Computed values

monoclinic Ag2PbO2 (C2/c, No. 15) | r2SCAN | Ag rms displacement from equilibrium along a, ⟨u_a²⟩^(1/2), at 298 K: 0.125 Å | r.m.s. amplitude of vibration of silver parallel to the b axis at 298 K: 0.151 Å | u_rms of Ag along c at 298 K: 0.128 Å | Pb rms displacement from equilibrium along a, ⟨u_a²⟩^(1/2), at 298 K: 0.116 Å | r.m.s. amplitude of vibration of lead parallel to the b axis at 298 K: 0.116 Å | u_rms of Pb along c at 298 K: 0.119 Å
Rb2AgNbS4 (Fddd) | r2SCAN+rVV10 | Rb rms displacement from equilibrium along a, ⟨u_a²⟩^(1/2), at 298 K: 0.217 Å | r.m.s. amplitude of vibration of rubidium parallel to the b axis at 298 K: 0.188 Å | u_rms of Rb along c at 298 K: 0.156 Å | Ag rms displacement from equilibrium along a, ⟨u_a²⟩^(1/2), at 298 K: 0.105 Å | r.m.s. amplitude of vibration of silver parallel to the b axis at 298 K: 0.184 Å | u_rms of Ag along c at 298 K: 0.233 Å
BaBi2F12 (P-1) | r2SCAN+rVV10 | F rms displacement from equilibrium along a, ⟨u_a²⟩^(1/2), at 298 K: 0.143 Å | r.m.s. amplitude of vibration of fluorine parallel to the b axis at 298 K: 0.138 Å | u_rms of F along c at 298 K: 0.139 Å
orthorhombic HoCuS2 (Pnma, No. 62) | r2SCAN | S rms displacement from equilibrium along a, ⟨u_a²⟩^(1/2), at 298 K: 0.093 Å | r.m.s. amplitude of vibration of sulfur parallel to the b axis at 298 K: 0.089 Å | u_rms of S along c at 298 K: 0.093 Å
rhombohedral Ba3Lu4O9 (R32, No. 155) | r2SCAN | u_rms of Ba along c at 298 K: 0.174 Å | √⟨u_⊥c²⟩ of Ba at 298 K: 0.104 Å | u_rms of Lu along c at 298 K: 0.065 Å | √⟨u_⊥c²⟩ of Lu at 298 K: 0.067 Å | u_rms of O along c at 298 K: 0.099 Å | √⟨u_⊥c²⟩ of O at 298 K: 0.122 Å
Ba3Te4O11 (P-1) | r2SCAN | Ba rms displacement from equilibrium along a, ⟨u_a²⟩^(1/2), at 298 K: 0.115 Å | r.m.s. amplitude of vibration of barium parallel to the b axis at 298 K: 0.113 Å | u_rms of Ba along c at 298 K: 0.112 Å | Te rms displacement from equilibrium along a, ⟨u_a²⟩^(1/2), at 298 K: 0.116 Å | r.m.s. amplitude of vibration of tellurium parallel to the b axis at 298 K: 0.106 Å | u_rms of Te along c at 298 K: 0.106 Å
monoclinic BaC2 (C2/c, No. 15) | r2SCAN | Ba rms displacement from equilibrium along a, ⟨u_a²⟩^(1/2), at 298 K: 0.123 Å | r.m.s. amplitude of vibration of barium parallel to the b axis at 298 K: 0.131 Å | u_rms of Ba along c at 298 K: 0.133 Å | C rms displacement from equilibrium along a, ⟨u_a²⟩^(1/2), at 298 K: 0.174 Å | r.m.s. amplitude of vibration of carbon parallel to the b axis at 298 K: 0.160 Å | u_rms of C along c at 298 K: 0.163 Å
triclinic Pb3AlF9·H2O (P-1, No. 2) | r2SCAN | Pb rms displacement from equilibrium along a, ⟨u_a²⟩^(1/2), at 298 K: 0.116 Å | r.m.s. amplitude of vibration of lead parallel to the b axis at 298 K: 0.116 Å | u_rms of Pb along c at 298 K: 0.116 Å | Al rms displacement from equilibrium along a, ⟨u_a²⟩^(1/2), at 298 K: 0.090 Å | r.m.s. amplitude of vibration of aluminum parallel to the b axis at 298 K: 0.098 Å | u_rms of Al along c at 298 K: 0.102 Å
cryolite-type Na3FeF6 | r2SCAN+U | Na rms displacement from equilibrium along a, ⟨u_a²⟩^(1/2), at 298 K: 0.127 Å | r.m.s. amplitude of vibration of sodium parallel to the b axis at 298 K: 0.116 Å | u_rms of Na along c at 298 K: 0.146 Å | Fe rms displacement from equilibrium along a, ⟨u_a²⟩^(1/2), at 298 K: 0.091 Å | r.m.s. amplitude of vibration of iron parallel to the b axis at 298 K: 0.086 Å | u_rms of Fe along c at 298 K: 0.092 Å
orthorhombic CaAgF3 (Pnma, No. 62) | r2SCAN | Ag rms displacement from equilibrium along a, ⟨u_a²⟩^(1/2), at 298 K: 0.130 Å | r.m.s. amplitude of vibration of silver parallel to the b axis at 298 K: 0.164 Å | u_rms of Ag along c at 298 K: 0.143 Å | Ca rms displacement from equilibrium along a, ⟨u_a²⟩^(1/2), at 298 K: 0.102 Å | r.m.s. amplitude of vibration of calcium parallel to the b axis at 298 K: 0.107 Å | u_rms of Ca along c at 298 K: 0.110 Å
tetragonal Ta4CoP (P4/mcc, No. 124) | r2SCAN | u_rms of Ta along c at 298 K: 0.059 Å | √⟨u_⊥c²⟩ of Ta at 298 K: 0.056 Å | u_rms of Co along c at 298 K: 0.050 Å | √⟨u_⊥c²⟩ of Co at 298 K: 0.058 Å | u_rms of P along c at 298 K: 0.062 Å | √⟨u_⊥c²⟩ of P at 298 K: 0.060 Å
Ca2FeN2 (C2/m) | r2SCAN | Ca rms displacement from equilibrium along a, ⟨u_a²⟩^(1/2), at 298 K: 0.084 Å | r.m.s. amplitude of vibration of calcium parallel to the b axis at 298 K: 0.078 Å | u_rms of Ca along c at 298 K: 0.084 Å | Fe rms displacement from equilibrium along a, ⟨u_a²⟩^(1/2), at 298 K: 0.077 Å | r.m.s. amplitude of vibration of iron parallel to the b axis at 298 K: 0.080 Å | u_rms of Fe along c at 298 K: 0.080 Å
Mn2InCr3Se8 (R-3m) | r2SCAN | u_rms of Se along c at 298 K: 0.093 Å | √⟨u_⊥c²⟩ of Se at 298 K: 0.091 Å
Ag3Ga2AlSe6 (I-4) | r2SCAN | u_rms of Ag along c at 298 K: 0.187 Å | √⟨u_⊥c²⟩ of Ag at 298 K: 0.178 Å | u_rms of Ga along c at 298 K: 0.115 Å | √⟨u_⊥c²⟩ of Ga at 298 K: 0.114 Å | u_rms of Al along c at 298 K: 0.113 Å | √⟨u_⊥c²⟩ of Al at 298 K: 0.112 Å
Li4TaNb3O12 (R3) | r2SCAN | u_rms of O along c at 298 K: 0.080 Å | √⟨u_⊥c²⟩ of O at 298 K: 0.078 Å
monoclinic KYGeS4 (P21, No. 4) | r2SCAN+rVV10 | Ge rms displacement from equilibrium along a, ⟨u_a²⟩^(1/2), at 298 K: 0.091 Å | r.m.s. amplitude of vibration of germanium parallel to the b axis at 298 K: 0.101 Å | u_rms of Ge along c at 298 K: 0.108 Å | S rms displacement from equilibrium along a, ⟨u_a²⟩^(1/2), at 298 K: 0.108 Å | r.m.s. amplitude of vibration of sulfur parallel to the b axis at 298 K: 0.121 Å | u_rms of S along c at 298 K: 0.115 Å
LaFe2P2 (I4/mmm) | r2SCAN | u_rms of La along c at 298 K: 0.086 Å | √⟨u_⊥c²⟩ of La at 298 K: 0.078 Å | u_rms of Fe along c at 298 K: 0.090 Å | √⟨u_⊥c²⟩ of Fe at 298 K: 0.072 Å | u_rms of P along c at 298 K: 0.087 Å | √⟨u_⊥c²⟩ of P at 298 K: 0.078 Å
tetragonal SrLaAlO4 (I4mm, No. 107) | r2SCAN | u_rms of Sr along c at 298 K: 0.061 Å | √⟨u_⊥c²⟩ of Sr at 298 K: 0.070 Å | u_rms of La along c at 298 K: 0.058 Å | √⟨u_⊥c²⟩ of La at 298 K: 0.066 Å | u_rms of Al along c at 298 K: 0.073 Å | √⟨u_⊥c²⟩ of Al at 298 K: 0.056 Å
trigonal SnB2O3F2 (P31m, No. 157) | r2SCAN+rVV10 | u_rms of F along c at 298 K: 0.083 Å | √⟨u_⊥c²⟩ of F at 298 K: 0.093 Å
monoclinic OsSbSe (P21/c, No. 14) | r2SCAN | Se rms displacement from equilibrium along a, ⟨u_a²⟩^(1/2), at 298 K: 0.058 Å | r.m.s. amplitude of vibration of selenium parallel to the b axis at 298 K: 0.057 Å | u_rms of Se along c at 298 K: 0.058 Å
orthorhombic Y3AlO6 (Cmc21, No. 36) | r2SCAN | O rms displacement from equilibrium along a, ⟨u_a²⟩^(1/2), at 298 K: 0.079 Å | r.m.s. amplitude of vibration of oxygen parallel to the b axis at 298 K: 0.076 Å | u_rms of O along c at 298 K: 0.073 Å
rhombohedral NaBa3BiO6 (R-3c, No. 167) | r2SCAN | u_rms of O along c at 298 K: 0.094 Å | √⟨u_⊥c²⟩ of O at 298 K: 0.103 Å
CsKNaSb (P-3m1) | r2SCAN+rVV10 | u_rms of Sb along c at 298 K: 0.152 Å | √⟨u_⊥c²⟩ of Sb at 298 K: 0.129 Å
CoNi7Si8 (P-1) | r2SCAN | Co rms displacement from equilibrium along a, ⟨u_a²⟩^(1/2), at 298 K: 0.058 Å | r.m.s. amplitude of vibration of cobalt parallel to the b axis at 298 K: 0.056 Å | u_rms of Co along c at 298 K: 0.067 Å | Ni rms displacement from equilibrium along a, ⟨u_a²⟩^(1/2), at 298 K: 0.062 Å | r.m.s. amplitude of vibration of nickel parallel to the b axis at 298 K: 0.062 Å | u_rms of Ni along c at 298 K: 0.070 Å